Simulation summary

Compound; Space group; Case; Method; Result
trigonal Hg3BF4AsTe; P3m1, trigonal; -; r²SCAN+rVV10; net magnetization 0.0 μ_B/atom
orthorhombic yttrium gallium carbide Y3GaC; Pnma, orthorhombic; (010) facet; r²SCAN; surface energy 1.3 J m⁻²
Cs2(N3)I; P4/mbm; -; r²SCAN+rVV10; formation energy per atom -0.8 eV atom⁻¹
trigonal Nb5Ti14O4N17; P3m1, trigonal; (0001) facet; r²SCAN; surface energy 0.0 J m⁻²
triclinic ZnBe8Se9O37; P1, triclinic; -; G₀W₀@r²SCAN, before the exciton; one-shot GW bandgap before subtracting the exciton binding energy 6.49 eV
rhombohedral Sc5Se6S2; R-3m, rhombohedral; -; r²SCAN+rVV10; "shear modulus μ 28 GPa; Young's modulus (Y) 71 GPa"
orthorhombic manganese iron nitride Mn5FeN2; Cmmm, orthorhombic; -; r²SCAN; "shear modulus μ 90 GPa; Young's modulus (Y) 216 GPa"
trigonal Ba2MnPd2 intermetallic; P-3m1, trigonal; -; r²SCAN+rVV10; net magnetization 0.0 μ_B/atom
orthorhombic ZrBi2 intermetallic; Pnma, orthorhombic; -; r²SCAN+rVV10; formation energy per atom -0.4 eV atom⁻¹
monoclinic Ac6Sb5F3; P2/c, monoclinic; -; r²SCAN+rVV10; volume 31 Å^3/atom
Li2PdSn; F-43m; -; r²SCAN+rVV10; formation energy per atom -0.6 eV atom⁻¹
tetragonal ordered Sn0.5Ge0.25Si0.25; I-42d, tetragonal; -; r²SCAN; compression modulus 59 GPa
tetragonal Bi5La3O8I8; P4mm, tetragonal; -; r²SCAN+rVV10; formation energy per atom -1.8 eV atom⁻¹
tetragonal Ta6W5Sn2 intermetallic; P4/mmm, tetragonal; -; r²SCAN; compression modulus 193 GPa
tetragonal FeCo3Ga2 intermetallic; P4/mmm, tetragonal; -; r²SCAN; formation energy per atom -0.2 eV atom⁻¹
Zr6GeTa2O18; C2/c; -; r²SCAN; "D_calc 6.46 g/cm3; formation energy with respect to competing phases 31 meV per atom"